formula & space group & system & functional & result \\
\hline
SbAlPAs & P3m1, trigonal & - & TPSS & volume 28.5 A^3/atom \\
ordered HgS$_{0.75}$Te$_{0.25}$ & I$\bar{4}$2m, tetragonal & Fmm2 atomic arrangement & LDA & transverse acoustic velocity v$_{T}$ in polycrystalline form 1.357 km s⁻¹; elastic-constant Debye temperature T$_{D}$ 152.5 K \\